DFT results

[LAK] LaRh2InPb (I4mm) (remark: doubtful: it includes the strain energy of another functional's geometry): E_f = -0.4 eV/atom
[PBE] galena (PbS) (Fm-3m), started as R3m: shear modulus (VRH average) = 31.17 GPa, Hill Young's modulus EH = 78.66 GPa, elastic modulus C11 = 130.9 GPa, elastic modulus C12 = 17.16 GPa, elastic modulus C44 = 20.34 GPa; vs measured: shear modulus 32.6 GPa (galena, isotropic mean value for mineral), Young's modulus 84 GPa (cubic, polycrystal, 293 K), C11 126.1 GPa (rock salt, 300 K), C12 29.8 GPa (300 K), C44 25 GPa (single crystal)
[HSE06] copper indium diselenide (P-4m2, #115): theoretical E_gap = 0.6 eV; vs measured: CuInSe2 (chalcopyrite, I-42d): band gap 1.04 eV (300 K)
[RPBE] V2Se5 (I4/mmm, #139) (remark: doubtful: it includes the strain energy of another functional's geometry): E_f = -0.1 eV/atom
[PBE] wurtzite indium antimonide: B0 = 37 GPa; vs measured: InSb (zincblende, F-43m): bulk modulus 47.4 GPa
[PBE+D3(BJ)] WMo2VS8 (P3m1, #156), +2% uniaxial strain along [11-20]: magnetic moment = 0.1 μB per atom
[PBE] Fe5CoB6 (Amm2, #38), +3.6% biaxial strain in the (100) plane, other dimensions held: magnetic moment = 0.7 μB per atom
[PBEsol] Sn2LaTaO6 (Pmm2, #25): calculated density = 6.536 g/cm³, mean NN distance = 2.043 angstrom, a-axis length = 3.888 angstrom, b = 7.944 angstrom, c = 5.374 angstrom, Sn-site bond length averaged over the 6 nearest neighbours = 2.504 angstrom
[revPBE+D3(BJ)] Bi4S3Te3, sheet: E_vac − E_CBM = 4.7 eV
[SCAN] Ta2Nb2C2TeS (Pmm2, #25): theoretical E_gap = 0.0 eV
[PBEsol] Mg2SSe (R-3m, #166), +2.4% biaxial strain in the (11-20) plane (remark: without LO-TO splitting): highest optical phonon frequency at Γ = 334 cm⁻¹
[PBE] TaNbCN (P4/mmm, #123), +2.4% biaxial strain in the (001) plane: density of states N(E) averaged over approximately EF ± 0.2 eV = 0.425 states/eV per atom, average electron speed at the Fermi level = 8.392 10⁵ m/s, strain-induced change in total energy = 28.22 meV atom⁻¹, average in-plane stress (σxx + σyy)/2 (tensile > 0) = 16.47 GPa